compound, space group, system, method, result
kotulskite (PdTe), P6₃/mmc, (202̄1) slab, GGA-PBEsol, work function 4.77 eV
SnTa2O6, C2/c, interstitial Cu, "r²SCAN, against HSE06's band edges", "defect's deepest level, from the nearer band edge 0.48 eV"
Ta₁₁PtSi₂₄, C2, -, r²SCAN, energy of formation -0.40 eV per atom
K2SrTa2O7, I4/mmm, -, r²SCAN, bulk modulus 111 GPa
Sr₁₆GaRh₇Ta₈O₄₈, I4/m, (101) slab, r²SCAN, surface energy 1.69 J/m²
LaHgGa, P-6m2, -, r²SCAN, net moment 0.00 μB per atom
ScHf₄N₅, Immm, -, r²SCAN, energy of formation -1.98 eV per atom
Ti₂Ni₃Ir₃, Pmmm, -, r²SCAN+rVV10, bulk modulus 265 GPa